First-principles data

β-silicon carbide, Mn(Si) center, spin-polarized, total moment 3 μB at charge state 0 and 4 μB at charge state -1 by DD-r2SCAN (remark: such barriers missed their lab check, and real ones can be far lower) => ΔEb for e⁻ capture (Marcus), initial charge state 0 0.19 eV, ΔEb for h⁺ capture (Marcus), initial charge state -1 1.52 eV
monoclinic HfO2 (space group P21/c), N on O's site next to N on O's site, on the O site with 3 Hf neighbours at a mean 2.08 Å and the O site with 3 Hf neighbours at a mean 2.08 Å, net spin 0 μB at charge 0 and 1 μB at charge -1, in a metastable form at charge -1 by r²SCAN (remark: it has rearranged away from the named sites; one charge is never the lowest (negative U); from an extrapolated curve; such barriers missed their lab check, and real ones can be far lower) => ΔEb for e⁻ capture (Marcus), initial charge state 0 0.10 eV
diamond cubic Si (space group Fd-3m), As on Si's site next to interstitial Si, net spin 1 μB at charge +2 and 0 μB at charge +1, in a metastable form at charge +1 by DD-r2SCAN (remark: one charge is never the lowest (negative U); it has rearranged away from the named sites; the pair isn't bound at some charges; such barriers missed their lab check, and real ones can be far lower) => ΔEb for e⁻ capture (Marcus), initial charge state +2 0.31 eV, ΔEb for h⁺ capture (Marcus), initial charge state +1 0.01 eV
zincblende gallium arsenide (space group F-43m, #216), Pd(Ga) center, spin-polarized, total moment 3 μB at charge state 0 and 2 μB at charge state -1 by HISS (remark: the spin is unsure; such barriers missed their lab check, and real ones can be far lower) => ΔEb for e⁻ capture (Marcus), initial charge state 0 1.23 eV, ΔEb for h⁺ capture (Marcus), initial charge state -1 0.34 eV